DFT results

Formula  Symmetry  Theory  Remark  Average volume per atom [Å^3/atom]
rhombohedral MoSbF₆  R3̄, no. 148  SevenNet-l3i5 (machine-learned potential)  doubtful: it relaxed to a cell whose proportions differ from the given one's by over 8%  18
rhombohedral Au₃TaS₃Te  R3m, no. 160  MACE-MPA-0 (machine-learned potential)  -  27